Q: What does DFT (r2SCAN) give for Sc4Al3 [P6/mmm]?
A: The volume is 20.2 Å³/atom.

Task: estimate the r2SCAN+rVV10 result for Ba5Bi3O [I4/mcm].
Answer: occupation n_2p per O atom 5.3 and DOS-weighted average of E − E_VBM over occupied O 2p states -3.18 eV

Task: estimate the DFT (r2SCAN) result for Nb12Sn3As [Pmmm].
Answer: occupation n_4d per Nb atom 4.3, mean energy of the filled niobium 4d states measured from the Fermi level -1.80 eV, occupation n_5s per Sn atom 1.2, mean energy of the filled tin 5s states measured from the Fermi level -8.34 eV, occupation n_5p per Sn atom 2.8 and mean energy of the filled tin 5p states measured from the Fermi level -3.15 eV

Task: estimate the DFT (r2SCAN) result for RhIrCu [P4/nmm].
Answer: real relative permittivity (n² − k²) at 633 nm -25 and imaginary relative permittivity (2nk) at 633 nm 32

Q: What does r2SCAN+rVV10 give for La3Y3ScSe8 [R-3m]?
A: The theoretical VBM–CBM gap is 0.00 eV.

Task: estimate the DFT (r2SCAN) result for Li3SrTcN3 [R-3].
Answer: ΔE_f -0.75 eV/atom

Task: estimate the r2SCAN+U result for beta-FeMoO4.
Answer: max. atomic-sphere spin moment m_s 3.46 Bohr magnetons

Q: What does hybrid DFT (HSE06) give for (N2H6)(HPO3F)2 [C2/c]?
A: The theoretical direct band gap is 7.81 eV and the theoretical E_gap with SO coupling is 7.72 eV.

Task: estimate the r2SCAN+rVV10 result for Cs3Rb3CdBr8 [R-3m].
Answer: E_hull 54 meV atom⁻¹, cohesive energy 2.99 eV/atom and calculated density 3.53 g/cm3

Task: estimate the DFT (r2SCAN) result for La3Rh6Sb2 [Im-3m].
Answer: Fermi-level density of states 0.50 per eV per atom

Task: estimate the DFT (r2SCAN) result for CaInGaSn [Pmmm].
Answer: Fermi-level DOS projected onto Sn 5p orbitals (per eV per Sn atom) 0.39

Q: What does DFT (r2SCAN) give for ScZr2TiCo2 [Ibam]?
A: The real relative permittivity (n² − k²) at 633 nm is 6.7 and the imaginary relative permittivity (2nk) at 633 nm is 27.

Task: estimate the DFT (r2SCAN) result for Zn3ScGaO6 [R3m].
Answer: bulk modulus 171 GPa

Q: What does DFT (r2SCAN) give for TaNbVMo [Imm2]?
A: The magnetic moment is 0.14 μB per atom.

Q: What does DFT (r2SCAN) give for MoNi6Zn [P4/mmm]?
A: The L* (CIELAB colour) is 86, the CIELAB red-green coordinate a* is 0.00, the CIELAB b* is 1 and the chroma in the CIE L*a*b* colour space is 1.

Q: What does DFT (r2SCAN) give for K4TcO5 [I4]?
A: The m* of holes parallel to the (001) plane is 36 m_e.

Task: estimate the r2SCAN+U result for Sr2NiO3F [I4mm].
Answer: mean Bader atomic volume of strontium 15.9 Å³, mean Bader atomic volume of nickel 7.8 Å³, mean Bader atomic volume of oxygen 12.9 Å³ and mean Bader atomic volume of fluorine 14.3 Å³

Task: estimate the r2SCAN+rVV10 result for Cs3InO3 [P21/c].
Answer: volume 24.5 Å³/atom

Task: estimate the DFT (r2SCAN) result for Cu2Ag5 [I4/mmm].
Answer: abs. cross section per particle volume (small sphere in water, 400–700 nm) 40 μm²/μm³ and abs. cross section per particle volume (small sphere in water, 700–1350 nm) 0.60 μm²/μm³

Task: estimate the DFT (r2SCAN) result for Y3ZnAl2 [P4/mmm].
Answer: volume 23.2 Å³/atom

Q: What does r2SCAN+U give for KGdFeO3 [Cmcm]?
A: The n-type DOS effective mass is 0.42 m_e, the CB effective density of states at 300 K is 6.8e+18 per cm³, the gap to the next-higher conduction band in the same spin channel is 0.37 eV, the energy separation to the opposite-spin conduction band minimum is 0.55 eV, the hole effective mass m_p* is 6.1 m_e and the valence-band density-of-states effective mass is 4.4 m_e.

Q: What does DFT (r2SCAN) give for Y3Cu2Ge3 [Cmcm]?
A: The magnetic polarization J is 0.079 T and the spin polarization of the density of states at the Fermi level is 25 %.

Task: estimate the r2SCAN+rVV10 result for Tl2HfO3 [P21/m].
Answer: occupation n_2p per O atom 4.9 and DOS-weighted average of E − E_VBM over occupied O 2p states -2.49 eV

Q: What does r2SCAN shifted to the HSE06 gap give for CsAsF4 [P21]?
A: The n(589 nm) at 10° from c is 1.49, the refractive index along the b axis at 589 nm is 1.51 and the principal refractive index at 589 nm (32° from a) is 1.56.